Computed values

reaction HCl* → Cl* + H* on Co/Si-terminated CoSi(100) precovered with 8.5 Cl per nm², supercell area of 1.17 nm² / optB88-vdW//rev-vdW-DF2 (remark: not checked against measurements; the surface itself rearranges; the layer rearranges into a higher form than its reference, and a lower one may exist) / ΔEr (each adsorbed species calculated separately): 0.49 eV
solid Zr(C17H33N2Si2)(Me) (C17H33N2Si2 has SMILES CC(C)(C)[N-][Si](C)(C)c1ccc[c-]1[Si](C)(C)[N-]C(C)(C)C), P21/c phase, molecular solid, 4 formula units in each primitive cell / r2SCAN+rVV10//rev-vdW-DF2 (remark: the same calculation in rev-vdW-DF2 missed its lab check on differences between like compounds) / electronic sublimation energy (no vibrational corrections): 127.0 kJ/mol / enthalpy of sublimation at 298 K, estimated as the static sublimation energy minus 2RT: 122.1 kJ/mol
single Cl-for-O substitution in an amorphous oxide with cation composition In:Ga:Zn = 4:1:1 / DD-PBE0 (remark: a learned potential made the glass; not checked against measurements; the sites that gave a value needn't be typical) / standard deviation σ of the site-resolved reaction energies for filling oxygen vacancies of charge +2 from ½Cl2 to give defects of charge +1 with the Fermi level at the bottom of the conduction band: 0.67 eV
KNa2 (space group P63/mmc), r2SCAN structure / HSE06 + Boltzmann transport with a constant mean free path (remark: the same calculation in r2SCAN missed its lab check; a lower, magnetic state may exist) / 295 K Hall concentration (unsigned, from the mean Hall coefficient): 1.82 ×10²² cm⁻³ / Hall mobility per nm of mean free path at 295 K: 1.49 cm2/V·s
InCl3 adsorbed on OH-terminated amorphous InGaZnO4 (6.9 OH nm⁻²), non-dissociative adsorption, θ = 0.86 nm⁻² / HSE06-D3//r2SCAN+rVV10 (remark: not checked against measurements; partly dissociated, with a bond stretched by over 18%; one small patch, and a learned potential made the glass; counts from the monomer, though the vapour can be largely dimers; the surface is metastable, as it has a lower form; a bond of the surface opens) / adsorption energy (negative if bound): -2.95 eV
amorphous multicomponent oxide with In, Ga and Zn cations in a mole ratio of 1:1:2, O atom (bonded to 1 In, 1 Ga and 1 Zn; to 1 In, 1 Ga and 2 Zn without the defect; 1.81 Å from the defect) at an O vacancy holding two H (charge +2; as one H on metal and a hydroxyl; the missing O was bonded to 1 In, 1 Ga and 2 Zn; nearest metals In at 2.0 Å, Zn at 2.2 Å, Zn at 2.4 Å, Ga at 2.6 Å and Zn at 3.5 Å) / LAK on r2SCAN geometries (remark: such values missed their lab check; a learned potential made the glass; includes a lasting rearrangement of the glass) / ¹⁷O quadrupole coupling constant (C_Q): 2.99 MHz
regular O atom near the interface of HfO2/SiO2 on Si(001), 1.0 Å into the amorphous SiO2 from interface 1, the upper (001) face of Si against SiO2, total charge +1, reaction: H in a bond of the channel → H on the interface's O / HISS (remark: one path at one site in one model; the reactants have a lower arrangement; not checked against measurements) / ETS − EIS: 1.49 eV / reaction energy, ΔE: 0.11 eV
slab of hexagonal wurtzite Al0.75Sc0.25N(0001) in contact on both sides with the Zr-terminated surface of short-circuited ZrB2(0001) electrodes, t = 8 cation layers, ordered zigzag chains of minority cations, ZrB2 (AlB2 type) strained to film, monodomain, abrupt interfaces / RPBE on r2SCAN+rVV10 geometries (remark: the same calculation in HSE06 missed its lab check; carriers spilled into the film in r2SCAN+rVV10, so barriers and fields reflect a pinned band edge, not the interface) / electron injection barrier at the electrode from which the polarization points away: -0.02 eV / EC − EF at the interface that the polarisation points towards: 1.79 eV / hole injection barrier at the electrode from which the polarization points away: 3.91 eV / hole barrier height for polarization directed toward the interface: 2.10 eV
Ta_5 cluster adsorbed on W(110), lowest-energy structure lying parallel to the surface / r2SCAN+rVV10 / closest Ta···Ta contact within the cluster: 2.75 Å / shortest interatomic distance to W in the surface: 2.56 Å / net Bader charge of the cluster: 1.07 e / Hirshfeld net spin population N↑ − N↓ of the cluster: 1.6 μ_B / E_adh (vs. isolated cluster at its as-adsorbed geometry, positive if bound): 24.46 eV
Ge dangling bond back-bonded to three Ge atoms near the GeO2/Ge(001) interface, 1.5 Å into the Ge from interface 2, total charge +1, reaction: Ge-H + H in a bond of the channel → bare Ge + H2 / r2SCAN (remark: one path at one site in one model; not checked against measurements) / reverse energy barrier: 0.75 eV
free-standing (-111) slab of monoclinic (P21/c) ZrO2 with 6 cation layers, bare, doped with 2 N for O and 1 O vacancy per 44 Å² cell, dopants in the second cation layer / r2SCAN+rVV10 (remark: not checked against measurements) / N solution energy E_sol (NH3 as source, H2O as by-product): 3.111 eV per N / change in vacuum-level offset upon doping (face nearer the dopants minus far face): 0.29 eV
thermal (plasma-free) ALD of Ru on Ru(0001), RuH2(PF3)4 + O3 chemistry, doses: 10 Pa for 2 s then 100 Pa for 10 s, with 5 s purges / a mean-field microkinetic model on r2SCAN+rVV10//rev-vdW-DF2 (worse than guessing on published processes) (remark: this model missed its lab check; unlimited, CVD-like growth from an endless supply of gas, with solid RuO2 favoured; not yet steady) / net Ru deposition per ALD cycle at 100 °C: 0.36 atoms/nm² / net Ru deposition per ALD cycle at 200 °C: 0.48 atoms/nm²
clean Si(001)-(2×1) under +3.0% biaxial strain, reaction C (second layer) + Si (top layer) → C (top layer) + Si (second layer) (direct exchange between the top two layers; the two bonded atoms swap places directly, with no adatom or vacancy to help), 2.51 nm² supercell / r2SCAN+rVV10 (remark: a bare dimer is flat rather than buckled in some state; on this stretched face a flat dimer may be lower; the surface rearranged as it relaxed) / zero-point vibrational contribution to the energy of reaction: 0.04 eV
single Mo adatom on the Cu(100) surface alloy with 25 at.% In in the outermost layer / PBEsol (remark: not checked against measurements; the adatom is metastable, as it's lower once it enters or rearranges the surface; the adatom is partly embedded, or the surface buckles under it; functionals disagree on its spin; the added element's arrangement is assumed) / hopping barrier along the easiest diffusion direction: 0.501 eV / Ea for exchange with a surface atom: 0.188 eV
AlN(0001) with 0.75 F per top-layer Al atom, surface Al atom (bonded to F and 3 N; 1.7 Å below the adsorbate-free surface's top heavy atom) beside reacted AlMe2Cl (split into C2H6Al (on Al and F) and Cl (on Al)), θ = 1.00 nm⁻² / r2SCAN on r2SCAN+rVV10 geometries (remark: the slab has an unscreened polarization field; other products may be lower) / Q_Bader of Al (ground state): 2.43 e / final-state partial charge on Al from Bader analysis, including the charge of the core hole: 2.78 e
polar o-Hf0.5Zr0.5O2 with 6.25% of the cations replaced by Lu and 1.56% of the O sites left vacant as compensation, σ = 0, single SQS configuration, Hf15Zr15Lu2O63 / r2SCAN (remark: not checked against measurements) / isotropic aggregate bulk modulus, (KV + KR)/2: 210 GPa / GH: 104 GPa
amorphous Al2O3 surface with OH at an areal density of 7.2 nm⁻², surface O atom (bonded to H and 2 Al; donating an H bond to O; 2.5 Å below the adsorbate-free surface's top heavy atom) beside intact adsorbed AlCl3, θ = 0.90 nm⁻² / r2SCAN ΔSCF on r2SCAN+rVV10 geometries (remark: its lab check passed, but had no case like this; one small patch, and a learned potential made the glass; the surface is metastable, as it has a lower form; a bond of the surface opens) / O 1s core-electron binding energy (CEBE) from the adsorbate-free substrate's vacuum level on a scale anchored to one measured line: 538.03 eV / XPS chemical shift of O 1s from the substrate component: 2.00 eV / initial-state contribution to the O 1s core-level shift relative to the substrate peak: 1.41 eV / final-state contribution to the O 1s core-level shift relative to the substrate peak: 0.59 eV
SiOCH model surface of methylated a-SiO2 (2.8 Si-CH3/nm², 1.4 OH/nm²), tricarbonyl(trimethylenemethane)ruthenium adsorbed on a full inhibitor layer of acetic acid (bound by AcOH + OH* → C2H3O2* + H2O; 0.7 per nm²), surface cell area 1.45 nm² / transition-state theory on optB88-vdW//r2SCAN+rVV10 (remark: not checked against measurements; one patch of a glass that a learned potential made; the slab may have a lower form; with estimated vibrations) / base-10 logarithm of the rate constant for desorption of the intact molecule in s⁻¹ at 150 °C: 10.8 / base-10 logarithm of the rate constant for desorption of the intact molecule in s⁻¹ at 250 °C: 12.1 / base-10 logarithm of the rate constant for desorption of the intact molecule in s⁻¹ at 350 °C: 13.0
bare Mo(110), reaction Mo(PhEt)2 → C16H19Mo* + H* (by C-H scission; Mo(PhEt)2 = bis(ethylbenzene)molybdenum) at a full inhibitor layer of ethanol (bound by EtOH → C2H5O* + ½ H2; 5.9 per nm²), less one molecule per cell,, 1.54 nm² cell / optB88-vdW//r2SCAN+rVV10 (remark: not checked against measurements; an unconfirmed saddle; the inhibitors move aside, over an unknown barrier; the reference layer relaxed to a lower form) / ΔETS (vs. separated reactants): 0.34 eV / activation barrier from the adsorbed state: 1.27 eV / change in transition-state energy due to the inhibitor (inhibited − uninhibited, most favorable site on each): 3.20 eV
HCHO adsorbed on amorphous HfO2 with 6.7 OH per nm², coverage 0.84 per nm², intact / r2SCAN+rVV10 (remark: not checked against measurements; one small patch, and a learned potential made the glass; at best metastable, as a reacted form is lower in r2SCAN+rVV10; a bond of the surface opens) / adsorption energy (negative if bound): -0.98 eV
supported Mn_3 cluster on a graphene sheet, minimum-energy configuration found, non-reacted with the surface / PBEsol (remark: the same calculation in r2SCAN+rVV10 missed its lab check; a cluster changed between flat and heaped in this method; its magnetic state differs between methods; the flat form isn't level) / average adatom–adatom binding energy per atom of the cluster, isolated-adatom reference (positive = attractive): 1.22 eV / E_(N−1) + E1 − EN (adsorbed clusters and isolated adatom): 2.31 eV / Eb = (E_slab + n E_atom − E_cluster/slab)/n: 1.70 eV
GaN (gallium mononitride), Be replacing Ga, total magnetic moment 1 μB for q = 0 and 0 μB for q = -1 / HISS + one-dimensional multiphonon theory with HSE06 coupling (remark: this level is far from its measurements; from an extrapolated curve; other routes probably dominate; such values missed their lab check badly, and real capture can be far faster) / direct MPE hole capture cross section at 300 K (initial charge -1): 6.4e-17 cm²
gas-phase dissociative electron attachment e⁻ + PtHMe3 → PtHMe2 + CH3⁻ / r2SCAN-D4//ωB97X-D3(BJ) (remark: not checked against measurements) / 0 K thermochemical threshold energy: 1.80 eV
gas-phase reaction BMe2(OMe) → BHMe2 + HCHO / PBE0-D3(BJ) (remark: not checked against measurements) / ΔH^‡(298 K), single step: 248.1 kJ/mol / molar entropy of activation for one step at 298 K and 1 bar: -6 J/(mol K)
ZrC (zirconium(IV) carbide) (space group Fm-3m), Cu replacing Zr / optB86b-vdW on r2SCAN geometries (remark: not checked against measurements) / solution energy of Cu relative to bulk Cu and bulk Zr: 7.06 eV
gas-phase dissociative electron attachment e⁻ + InMe2(dmae) → InMe(dmae)⁻ + CH3, dmae: 2-dimethylaminoethoxo / B2GP-PLYP-D3(BJ)//ωB97X-D3(BJ) (remark: not checked against measurements) / 0 K thermochemical threshold energy: 1.43 eV
capture of a free electron by vapor-phase AlCl2(OH) with dissociation to AlCl2⁻ + OH / PBE0-D3(BJ)//ωB97X-D3(BJ) (remark: not checked against measurements) / 0 K thermochemical threshold energy: 2.95 eV
adlayer of CH3CH(CH3)O on the Al termination of Al3Ti(110), supercell area of 1.4 nm² / r2SCAN+rVV10//rev-vdW-DF2 (remark: not checked against measurements) / adlayer energy of formation normalized per adsorbate, 0.7 adsorbates per nm², reference gases CH4, H2O and H2: 0.76 eV / adlayer energy of formation normalized per adsorbate, 1.4 adsorbates per nm², reference gases CH4, H2O and H2: 0.74 eV / adlayer energy of formation normalized per adsorbate, 2.9 adsorbates per nm², reference gases CH4, H2O and H2: 0.77 eV / adlayer energy of formation normalized per adsorbate, 3.6 adsorbates per nm², reference gases CH4, H2O and H2: 0.77 eV / adlayer energy of formation normalized per adsorbate, 4.3 adsorbates per nm², reference gases CH4, H2O and H2: 0.83 eV / adlayer energy of formation normalized per adsorbate, 5.0 adsorbates per nm², reference gases CH4, H2O and H2: 1.04 eV
gaseous IrF2Cl, name: chlorodifluoroiridium / CCSD(T)//ωB97X-D3(BJ) (remark: not checked against measurements; a ground state's spin is unsure) / IE_ad: 10.45 eV / adiabatic electron affinity EA_ad: 3.16 eV / first VDE of the corresponding monoanion: 3.39 eV
t-phase Hf0.5Zr0.5O2 (space group P42/nmc) with 12.5 cation% In and 12.5 cation% Nb, σ = 0, single SQS configuration, Hf12Zr12In4Nb4O64 / r2SCAN (remark: the same calculation in r2SCAN+rVV10 missed its lab check; the tetragonal cell is distorted, and is tetragonal only on average; the cell is held, and may deform if free; linear only in small fields; functionals disagree widely) / mean strain-clamped static permittivity, electronic plus ionic: 63.9 / lowest principal low-frequency permittivity at constant strain, electronic plus ionic: 18.5 / intermediate principal clamped static permittivity ε^S: 70.1 / largest principal static relative permittivity ε^S: 103.1
Ru(tmm)(CO)2 adsorbed on Ru/Si-terminated CsCl-type RuSi(110), tmm: trimethylenemethane / rev-vdW-DF2 / adsorbate net charge from Bader charge analysis: -0.82 e / Δφ on adsorption at 0.97 nm² per adsorbate: -0.10 eV / harmonic ν_max of the adsorbate: 3097 cm^-1
Si substituting for Ti at the asymmetric 82° grain boundary (-1 3 -2)/(-1 0 1) in C54 TiSi2, lowest arrangement found, 4.97 antisite atoms per nm², with a the shortest axis and c the longest / r2SCAN (remark: not checked against measurements) / avg. segregation energy per anti-site atom (ref. substitutional site in bulk TiSi2, negative = attractive): -1.92 eV